Computed values

rev-vdW-DF2 gives the reaction Ru(acac)2(CO)2* + O* → Ru(CH3C(O)CHC(CH2)O)(acac)(CO)2* + OH* on Ru(10-15) (acac: acetylacetonate) (remark: this method missed its lab check; a lower path, on which other bonds change too, may exist) an energy barrier measured from the isolated adsorbed reactants of 1.36 eV.

r2SCAN+rVV10//rev-vdW-DF2 gives the surface reaction CH2CHC(C)O(ads) + O(ads) → CHCHC(C)O(ads) + OH(ads) on Mo(321) (remark: the same calculation in rev-vdW-DF2 missed its lab check) an energy barrier measured from the isolated adsorbed reactants of 1.27 eV.

rev-vdW-DF2 gives the elementary step C6H6* + O* → cyclo-CCHCHCHCHCH* + OH* over Ir(211) (remark: this method missed its lab check) an energy barrier measured from the isolated adsorbed reactants of 1.74 eV.

rev-vdW-DF2 gives AlH3F(ads) + TiF3(ads) → TiHF3(ads) + AlH2F(ads) on Al-terminated γ-TiAl(110) (remark: this method missed its lab check; a bond is so stretched that an adsorbate may be little more than its pieces; the barrier may be far too high, as the path may not begin at the reactant's lowest pose; the path may not begin at the reactant's pose) an energy barrier measured from the isolated adsorbed reactants of 0.69 eV.

optB88-vdW//rev-vdW-DF2 gives *Ir(C2H5)(CO)3 + *H → *Ir(CO)3 + *C2H6 on the mixed Al/Ir-terminated IrAl(110) surface (remark: the same calculation in rev-vdW-DF2 missed its lab check) an energy barrier measured from the isolated adsorbed reactants of 1.01 eV.

optB88-vdW//rev-vdW-DF2 predicts that the reaction SiF* + H* → HF* + Si* on Si-terminated Mo3Si(110) (remark: the same calculation in rev-vdW-DF2 missed its lab check) has an energy barrier measured from the isolated adsorbed reactants of 1.78 eV.

optB88-vdW//rev-vdW-DF2 predicts that the surface reaction CH2CC(ads) + O(ads) → CHCC(ads) + OH(ads) on Co(0001) (remark: the same calculation in rev-vdW-DF2 missed its lab check) has an energy barrier measured from the isolated adsorbed reactants of 1.35 eV.

r2SCAN+rVV10//rev-vdW-DF2 predicts that the reaction Ni(dmap)* + O* → Ni(CH3N(CH2)CH2CH(CH3)O)* + OH* on Ni(111) (dmap: 1-dimethylamino-2-propoxide) (remark: the same calculation in rev-vdW-DF2 missed its lab check) has an energy barrier measured from the isolated adsorbed reactants of 1.48 eV.